Simulation summary

At the r2SCAN+U level, tetragonal Au₂ZnO₄ in I4₁/amd, tetragonal shows a bulk modulus of 86 GPa.

At the DFT (r2SCAN) level, Sc4O in Cmm2 shows a bulk modulus of 79 GPa.

According to r2SCAN+U, tetragonal Ni₂Cs₃F₇ in I4/mmm, tetragonal has a bulk modulus of 47 GPa.

At the r2SCAN+U level, beta′-MoO₃ shows a bulk modulus of 35 GPa.

At the r2SCAN+rVV10 level, Na3Sn4S8 in P2/m shows a bulk modulus of 37 GPa.

According to r2SCAN+rVV10, tetragonal ordered Ge₀.₅Si₀.₅S₂ in I4̄, tetragonal has a bulk modulus of 30 GPa.

At the DFT (r2SCAN) level, rhombohedral GaCo₂Fe₈ in R3m, rhombohedral shows a bulk modulus of 179 GPa.

At the DFT (r2SCAN) level, CaMgGe2O6 in C2/c shows a bulk modulus of 106 GPa.

According to DFT (r2SCAN), Mn2Fe3Ge in I41/amd has a bulk modulus of 136 GPa.

At the DFT (r2SCAN) level, rhombohedral VCu₃Te₃Se in R3m, rhombohedral shows a bulk modulus of 36 GPa.

At the r2SCAN+U level, MoCuO₄-III shows a bulk modulus of 110 GPa. In experiments on it, the bulk modulus is 67 GPa (α, powder, second-order Birch-Murnaghan fit, B0' fixed at 4, high-pressure XRD).

According to DFT (r2SCAN), cubic Pd₃NdSe₄ in Pm3̄n, cubic has a bulk modulus of 95 GPa.